First-principles data

r²SCAN with semicore states predicts that a Ga atom (bonded to 4 O at 1.83 to 1.91 Å) (the higher in coupling of 2 such) in amorphous In-Ga oxide (In:Ga = 1:5) (defect-free, quenched sample 5) (remark: such values missed their lab check; a learned potential made the glass) has a C_Q(⁷¹Ga) of 18.0 MHz.

LAK on r²SCAN geometries gives a Ga atom (bonded to 5 O; 3.92 Å from the defect) at an O vacancy (charge +2; the missing O was bonded to 1 Ga and 3 Zn; nearest metals Ga at 2.1 Å, Zn at 2.2 Å, Zn at 2.3 Å, Zn at 2.4 Å and Zn at 3.7 Å) in amorphous oxide of Ga and Zn in the atomic ratio 1:1 (remark: such values missed their lab check; a learned potential made the glass) a C_Q(⁷¹Ga) of -20.3 MHz.

r²SCAN with semicore states gives a Ga atom (bonded to 4 O at 1.79 to 1.91 Å) in Ga$_2$O$_3$ with an amorphous structure (pristine, quenched model 6) (remark: such values missed their lab check; a learned potential made the glass; the sign means little, as η is near 1) a C_Q(⁷¹Ga) of -21.7 MHz.

LAK on r²SCAN geometries gives a Ga atom (bonded to 5 O; to 6 O without the defect; 2.39 Å from the defect) at interstitial H (charge -1; as a hydroxyl; nearest metals Zn at 2.3 Å, Ga at 2.3 Å, Ga at 2.4 Å, Ga at 2.7 Å and Ga at 3.0 Å) in amorphous oxide of Ga and Zn in the atomic ratio 5:1 (remark: such values missed their lab check; a learned potential made the glass; metals trap two of the electrons; includes a lasting rearrangement of the glass) a C_Q(⁷¹Ga) of -16.8 MHz.

LAK on r²SCAN geometries gives a Ga atom (bonded to 4 O at 1.81 to 1.86 Å) in amorphous In-Ga-Zn oxide (In:Ga:Zn = 2:3:1) (defect-free, quenched sample 3) (remark: such values missed their lab check; a learned potential made the glass) a C_Q(⁷¹Ga) of 23.1 MHz.

r²SCAN with semicore states gives a Ga atom (bonded to 4 O at 1.78 to 1.87 Å) in amorphous In-Ga oxide (In:Ga = 2:1) (defect-free, quenched sample 8) (remark: such values missed their lab check; a learned potential made the glass; the sign means little, as η is near 1) a C_Q(⁷¹Ga) of 16.0 MHz.

LAK on r²SCAN geometries predicts that a Ga atom (neighbours O at 1.89, 1.93, 2.02 and 2.06 Å; H at 1.60 Å; nearest metal In at 3.05 Å; 1.6 Å from the defect) at an O vacancy holding one H (charge +1; as H on metal; the missing O was bonded to 2 Ga; nearest metals Ga at 1.8 Å, Ga at 2.4 Å, Zn at 2.7 Å, Ga at 2.9 Å and Zn at 3.0 Å) in amorphous In-Ga-Zn oxide (In:Ga:Zn = 1:4:1) (remark: such values missed their lab check; a learned potential made the glass) has a C_Q(⁷¹Ga) of -19.2 MHz and a quadrupolar asymmetry of 0.37.

HSE06 on r²SCAN geometries predicts that a Ga atom (bonded to 4 O; 3.21 Å from the defect) at an O vacancy holding one H (charge +1; as H on metal; the missing O was bonded to 2 In and 1 Ga; nearest metals In at 1.9 Å, In at 2.1 Å, Ga at 2.8 Å, Zn at 3.3 Å and Ga at 3.4 Å) in a-In–Ga–Zn–O with cation ratio In:Ga:Zn = 1:3:2 (remark: such values missed their lab check; a learned potential made the glass) has a C_Q(⁷¹Ga) of 12.6 MHz.

r²SCAN with semicore states predicts that a Ga atom (bonded to 4 O at 1.83 to 1.86 Å) in amorphous oxide of Ga and Zn in the atomic ratio 2:1 (pristine, quenched model 6) (remark: such values missed their lab check; a learned potential made the glass) has a C_Q(⁷¹Ga) of 19.3 MHz.

HSE06 on r²SCAN geometries predicts that a Ga atom (bonded to 4 O; 3.52 Å from the defect) at an O vacancy (charge +2; the missing O was bonded to 2 Ga; nearest metals Ga at 2.2 Å, Ga at 2.7 Å, Ga at 2.9 Å, In at 3.4 Å and In at 3.5 Å) in amorphous oxide of In and Ga in the atomic ratio 1:2 (remark: such values missed their lab check; a learned potential made the glass) has a C_Q(⁷¹Ga) of -16.1 MHz.

HSE06 on r²SCAN geometries gives a Ga atom (bonded to 4 O; 3.87 Å from the defect) at interstitial H (charge -1; as H on metal; nearest metals Zn at 1.6 Å, Zn at 1.8 Å, Ga at 3.2 Å, Ga at 3.4 Å and Zn at 3.5 Å) in amorphous oxide of Ga and Zn in the atomic ratio 1:2 (remark: such values missed their lab check; a learned potential made the glass; usually not the lowest form at this charge; includes a lasting rearrangement of the glass) a C_Q(⁷¹Ga) of 14.7 MHz.

r²SCAN predicts that a Ga atom (bonded to 5 O; to 4 O without the defect; 3.65 Å from the defect) at an O vacancy with one H 3.7 Å away (charge -1; as H on metal; the missing O was bonded to 1 In, 1 Ga and 2 Zn; the metals nearest to the vacant site are Ga at 1.2 Å, Ga at 1.7 Å, Ga at 2.8 Å, Zn at 3.0 Å and In at 3.3 Å) in non-crystalline InGaZnO$_4$ formed by cooling at 3 kelvin per picosecond (remark: such values missed their lab check; a learned potential made the glass; it may ionize in a larger cell; metals trap two of the electrons, and in HSE06 such forms are almost never as stable as charge +1) has a C_Q(⁷¹Ga) of 17.8 MHz and a quadrupolar asymmetry of 0.53.

r²SCAN gives a Ga atom (bonded to 4 O; 3.95 Å from the defect) at an O vacancy holding two H (charge +2; as one H on metal and a hydroxyl; the missing O was bonded to 1 In and 2 Zn; nearest metals Zn at 1.9 Å, Zn at 2.0 Å, In at 2.1 Å, In at 3.3 Å and Ga at 3.4 Å) in a-In–Ga–Zn–O with cation ratio In:Ga:Zn = 3:1:2 (remark: such values missed their lab check; a learned potential made the glass) a C_Q(⁷¹Ga) of 14.4 MHz and a quadrupolar asymmetry of 0.88.

HSE06 on r²SCAN geometries gives a Ga atom (bonded to 5 O; 3.69 Å from the defect) at interstitial H (charge +1; as a hydroxyl; nearest metals Ga at 2.4 Å, Zn at 2.4 Å, Ga at 2.9 Å, Zn at 3.0 Å and In at 3.3 Å) in a-In–Ga–Zn–O with cation ratio In:Ga:Zn = 2:1:2 (remark: such values missed their lab check; a learned potential made the glass) a C_Q(⁷¹Ga) of -20.0 MHz.

r²SCAN gives a Ga atom (bonded to 4 O; 3.63 Å from the defect) at an O vacancy (charge +2; the missing O was bonded to 2 Ga and 1 Zn; nearest metals Ga at 2.1 Å, Zn at 2.6 Å, Zn at 3.0 Å, Ga at 3.3 Å and Zn at 3.4 Å) in amorphous oxide of Ga and Zn in the atomic ratio 1:5 (remark: such values missed their lab check; a learned potential made the glass) a C_Q(⁷¹Ga) of -14.8 MHz and a quadrupolar asymmetry of 0.75.

r²SCAN gives a Ga atom (bonded to 4 O; 2.82 Å from the defect) at interstitial H (charge +1; as a hydroxyl; nearest metals Zn at 2.4 Å, Zn at 2.4 Å, Zn at 2.5 Å, In at 2.8 Å and Ga at 2.8 Å) in a-In–Ga–Zn–O with cation ratio In:Ga:Zn = 1:3:6 (remark: such values missed their lab check; a learned potential made the glass; includes a lasting rearrangement of the glass) a C_Q(⁷¹Ga) of -9.8 MHz and a quadrupolar asymmetry of 0.83.

HSE06 on r²SCAN geometries predicts that a Ga atom (bonded to 5 O; 3.83 Å from the defect) at an O vacancy (charge 0; the missing O was bonded to 2 In and 2 Ga; nearest metals In at 2.0 Å, Ga at 2.0 Å, Ga at 2.4 Å, In at 2.9 Å and In at 3.4 Å) in amorphous oxide of In and Ga in the atomic ratio 1:1 (remark: such values missed their lab check; a learned potential made the glass) has a C_Q(⁷¹Ga) of 11.2 MHz.

HSE06 on r²SCAN geometries gives a Ga atom (bonded to 4 O; 3.41 Å from the defect) at an O vacancy holding one H (charge +1; as H on metal; the missing O was bonded to 1 In and 2 Zn; nearest metals Zn at 1.9 Å, Zn at 1.9 Å, In at 2.8 Å, Ga at 3.2 Å and Ga at 3.4 Å) in a-In–Ga–Zn–O with cation ratio In:Ga:Zn = 1:1:2 (remark: such values missed their lab check; a learned potential made the glass) a C_Q(⁷¹Ga) of -9.3 MHz.